Within r2SCAN, CaLaPd (space group I4mm) is found to have a density of states within about 0.2 eV of the Fermi level of 1.001 states/eV per atom, a mean Fermi velocity of 3.269 10⁵ m/s, a Drude plasma energy (mean over directions) of 3.613 eV, a Drude plasma energy (in the basal plane) of 3.702 eV, a Drude plasma energy (along c) of 3.429 eV and a resistivity times mean free path, ρλ (mean over directions) of 16.76 10⁻¹⁶ Ω m².

WFe2Ni (space group P4/mmm) (pressure: 2.5 GPa) was studied in WC, where its density of states within about 0.2 eV of the Fermi level equals 0.735 states/eV per atom, its mean Fermi velocity equals 2.842 10⁵ m/s, its spin polarisation near the Fermi level equals -46.57 % and its largest spin moment on one atom equals 1.096 μB.